Calculated properties

When the reaction Hf(MeCp)2Me2 → Hf(MeCp)2Me* + Me* (opening one of the surface's Si-Si bonds; Hf(MeCp)2Me2 = dimethylbis(methylcyclopentadienyl)hafnium) on Si(100)-(2×1), with one H on each dimer atom (1.18 nm² cell, gas at 10 Pa) is calculated with transition-state theory on rev-vdW-DF2//r2SCAN+rVV10 (remark: this method missed its lab check on sticking probabilities; a lower path may exist; a structure isn't fully relaxed; crowded by its periodic images; the product can fall back, so it assumes a further step that takes 1 s; with estimated vibrations), the log₁₀ of the net reaction rate per surface site (s⁻¹) at 150 °C, side reactions ignored is -17.1, the log₁₀ of the net reaction rate per surface site (s⁻¹) at 250 °C, side reactions ignored is -14.2, the log₁₀ of the net reaction rate per surface site (s⁻¹) at 350 °C, side reactions ignored is -13.1 and the log₁₀ of the net reaction rate per surface site (s⁻¹) at 450 °C, side reactions ignored is -13.3.

We ran transition-state theory on optB88-vdW//r2SCAN+rVV10 on the reaction [C2H2N3]* + Ru(EtCp)2 → EtCp* + [C2H2N3]Ru(EtCp)* (Ru(EtCp)2 = bis(ethylcyclopentadienyl)ruthenium) at a full inhibitor layer of 1,2,4-triazole (bound by triazole → C2H2N3* + ½ H2; 5.6 per nm²), less one molecule per cell, on bare TiN(100) surface (supercell area 1.78 nm², p<sub>gas</sub> = 10 Pa) (remark: not checked against measurements; a lower path may exist; from a constrained structure, not a true saddle; the final products' energy is unknown; with estimated vibrations) and found that its log₁₀ of the net reaction rate per surface site (s⁻¹) at 150 °C, side reactions ignored is -55.5, its log₁₀ of the net reaction rate per surface site (s⁻¹) at 250 °C, side reactions ignored is -45.1 and its log₁₀ of the net reaction rate per surface site (s⁻¹) at 350 °C, side reactions ignored is -38.0.

When the reaction [C2H3O2]* + Ru(EtCp)2 → EtCp* + [C2H3O2]Ru(EtCp) (Ru(EtCp)2 = bis(ethylcyclopentadienyl)ruthenium) at a full inhibitor layer of acetic acid (bound by AcOH + OH* → C2H3O2* + H2O; 3.4 per nm²), less one molecule per cell, on amorphous SiO<sub>2</sub> with 4.1 OH/nm² (supercell area 1.45 nm², p<sub>gas</sub> = 10 Pa) is calculated with transition-state theory on ωB97M-V//r2SCAN+rVV10 (remark: not checked against measurements; from a constrained structure, not a true saddle; one patch of a glass that a learned potential made; the slab has a lower form; with estimated vibrations), the log₁₀ of the net reaction rate per surface site (s⁻¹) at 150 °C, side reactions ignored is -32.5, the log₁₀ of the net reaction rate per surface site (s⁻¹) at 250 °C, side reactions ignored is -26.9 and the log₁₀ of the net reaction rate per surface site (s⁻¹) at 350 °C, side reactions ignored is -23.1.

We ran transition-state theory on optB88-vdW//r2SCAN+rVV10 on the reaction Hf(NMe2)4 → Hf(NMe2)3* + NMe2* (Hf(NMe2)4 = tetrakis(dimethylamido)hafnium) at a full inhibitor layer of N,N-dimethylaniline (bound by PhNMe2 → C8H10N* + ½ H2; 2.0 per nm²) on W (110), bare (supercell area 1.48 nm², p<sub>gas</sub> = 10 Pa) (remark: not checked against measurements; from a constrained structure, not a true saddle; the final products' energy is unknown; with estimated vibrations) and found that its log₁₀ of the net reaction rate per surface site (s⁻¹) at 150 °C, side reactions ignored is -31.3, its log₁₀ of the net reaction rate per surface site (s⁻¹) at 250 °C, side reactions ignored is -26.7 and its log₁₀ of the net reaction rate per surface site (s⁻¹) at 350 °C, side reactions ignored is -23.5.

When the reaction HfCp(NMe2)3 → C11H22HfN3* + H* (by C-H scission; HfCp(NMe2)3 = (cyclopentadienyl)tris(dimethylamido)hafnium) at a full inhibitor layer of 3-hexyne (bound by hexyne → C6H9* + ½ H2; 2.7 per nm²) on Cu (111), bare (supercell area 1.48 nm², p<sub>gas</sub> = 10 Pa) is calculated with transition-state theory on rev-vdW-DF2//r2SCAN+rVV10 (remark: not checked against measurements; a product has no bond to the surface, and might desorb; an unconfirmed saddle; assumes that the H is carried off; the inhibitors move aside, over an unknown barrier; with estimated vibrations), the log₁₀ of the net reaction rate per surface site (s⁻¹) at 150 °C, side reactions ignored is -13.9, the log₁₀ of the net reaction rate per surface site (s⁻¹) at 250 °C, side reactions ignored is -11.8 and the log₁₀ of the net reaction rate per surface site (s⁻¹) at 350 °C, side reactions ignored is -10.3.

We ran transition-state theory on rev-vdW-DF2//r2SCAN+rVV10 on the reaction InMe3 → InMe2* + Me* (InMe3 = trimethylindium) at a full inhibitor layer of butanethiol (bound by BuSH → C4H9S* + ½ H2; 5.9 per nm²), less one molecule per cell, on Mo (110), bare (supercell area 1.54 nm², p<sub>gas</sub> = 10 Pa) (remark: not checked against measurements; from a constrained structure, not a true saddle; other bonds change too; the inhibitors move aside, over an unknown barrier; the top may be a constrained point on the way into the layer; with estimated vibrations) and found that its log₁₀ of the net reaction rate per surface site (s⁻¹) at 150 °C, side reactions ignored is -5.8, its log₁₀ of the net reaction rate per surface site (s⁻¹) at 250 °C, side reactions ignored is -5.0 and its log₁₀ of the net reaction rate per surface site (s⁻¹) at 350 °C, side reactions ignored is -4.4.

When the reaction C4H10O3P* + H2O → BuPO3H2 + OH* at a full inhibitor layer of butylphosphonic acid (bound by BuPO3H2 + OH* → PC4H10O3* + H2O; 3.3 per nm²) on amorphous HfO2 with 6.7 OH per nm² (1.19 nm² cell, gas at 10 Pa) is calculated with transition-state theory on HSE06-D3(BJ)//r2SCAN+rVV10 (remark: r2SCAN+rVV10 missed its lab check on layers' densities and losses; includes a rearrangement of the surface; one patch of a glass that a learned potential made; the loss may only thin the layer; the saddle may be that of another motion), the log₁₀ of the net reaction rate per surface site (s⁻¹) at 150 °C, side reactions ignored is -18.3, the log₁₀ of the net reaction rate per surface site (s⁻¹) at 250 °C, side reactions ignored is -13.0, the log₁₀ of the net reaction rate per surface site (s⁻¹) at 350 °C, side reactions ignored is -9.4 and the log₁₀ of the net reaction rate per surface site (s⁻¹) at 450 °C, side reactions ignored is -6.8.

We ran transition-state theory on r2SCAN+rVV10 on the reaction Ru(EtCp)2 → C14H17Ru* + H* (by C-H scission; Ru(EtCp)2 = bis(ethylcyclopentadienyl)ruthenium) at a full inhibitor layer of HCOOH (bound by HCOOH → CHO2* + ½ H2; 7.6 per nm²), less one molecule per cell, on Ru (0001), bare (supercell area 1.57 nm², p<sub>gas</sub> = 10 Pa) (remark: not checked against measurements; an unconfirmed saddle; assumes that the H is carried off; with estimated vibrations) and found that its log₁₀ of the net reaction rate per surface site (s⁻¹) at 150 °C, side reactions ignored is -5.7, its log₁₀ of the net reaction rate per surface site (s⁻¹) at 250 °C, side reactions ignored is -4.9 and its log₁₀ of the net reaction rate per surface site (s⁻¹) at 350 °C, side reactions ignored is -4.4.

When the reaction [C2H3O2]* + AlMe3 → Me* + [C2H3O2]AlMe2* (AlMe3 = trimethylaluminium) at a full inhibitor layer of acetic acid (bound by AcOH + OH* → C2H3O2* + H2O; 5.4 per nm²) on amorphous Al<sub>2</sub>O<sub>3</sub> with 7.2 OH/nm² (supercell area 1.11 nm², p<sub>gas</sub> = 10 Pa) is calculated with transition-state theory on ωB97M-V//r2SCAN+rVV10 (remark: not checked against measurements; from a constrained structure, not a true saddle; one patch of a glass that a learned potential made; the product can fall back, so it assumes a further step that takes 1 s; the reference layer relaxed to a lower form; the slab has a lower form; with estimated vibrations), the log₁₀ of the net reaction rate per surface site (s⁻¹) at 150 °C, side reactions ignored is -18.4, the log₁₀ of the net reaction rate per surface site (s⁻¹) at 250 °C, side reactions ignored is -16.7 and the log₁₀ of the net reaction rate per surface site (s⁻¹) at 350 °C, side reactions ignored is -16.3.

When the reaction [C11H19O2]* + HfCl4 → Cl* + [C11H19O2]HfCl3 at a full inhibitor layer of 2,2,6,6-tetramethyl-3,5-heptanedione (enol) (bound by Hthd + NH2* → C11H19O2* + NH3; 1.7 per nm²) on amorphous Si3N4 with 4.3 NH2 and 4.3 NH per nm² (1.16 nm² cell, gas at 10 Pa) is calculated with transition-state theory on r2SCAN+rVV10 (remark: not checked against measurements; from a constrained structure, not a true saddle; its edge-sharing tetrahedra may be unusually reactive; one patch of a glass that a learned potential made; the final products' energy is unknown; the slab has a lower form; with estimated vibrations), the log₁₀ of the net reaction rate per surface site (s⁻¹) at 150 °C, side reactions ignored is -33.9, the log₁₀ of the net reaction rate per surface site (s⁻¹) at 250 °C, side reactions ignored is -27.8 and the log₁₀ of the net reaction rate per surface site (s⁻¹) at 350 °C, side reactions ignored is -23.6.

When the reaction O-H* + Ru(EtCp)2 → O-Ru(EtCp)* + EtCpH (Ru(EtCp)2 = bis(ethylcyclopentadienyl)ruthenium) at a full inhibitor layer of trimethoxy(propyl)silane (bound by Si(nPr)(OMe)3 + H* → SiC5H13O2* + CH4O; 2.0 per nm²) on native oxide of tungsten, modeled as amorphous WO<sub>3</sub> with 4.1 OH per nm² (supercell area 1.46 nm², p<sub>gas</sub> = 10 Pa) is calculated with transition-state theory on rev-vdW-DF2//r2SCAN+rVV10 (remark: not checked against measurements; a surface atom is drawn up, over an unknown barrier; no saddle was found; one patch of a glass that a learned potential made; the products lie above the transition state; with estimated vibrations), the log₁₀ of the net reaction rate per surface site (s⁻¹) at 150 °C, side reactions ignored is -32.0, the log₁₀ of the net reaction rate per surface site (s⁻¹) at 250 °C, side reactions ignored is -26.2 and the log₁₀ of the net reaction rate per surface site (s⁻¹) at 350 °C, side reactions ignored is -22.3.

When the reaction butanal → C4H7O* + H* (by C-H scission) on Cu2O(100) with 5.6 bridging OH per nm² (a model of copper's native oxide) (1.43 nm² cell, gas at 10 Pa) is calculated with transition-state theory on r2SCAN+rVV10 (remark: this method missed its lab check on sticking probabilities; a by-product's leaving isn't counted; the product can fall back, so it assumes a further step that takes 1 s; with estimated vibrations), the log₁₀ of the net reaction rate per surface site (s⁻¹) at 150 °C, side reactions ignored is -10.6, the log₁₀ of the net reaction rate per surface site (s⁻¹) at 250 °C, side reactions ignored is -11.4, the log₁₀ of the net reaction rate per surface site (s⁻¹) at 350 °C, side reactions ignored is -11.9 and the log₁₀ of the net reaction rate per surface site (s⁻¹) at 450 °C, side reactions ignored is -12.2.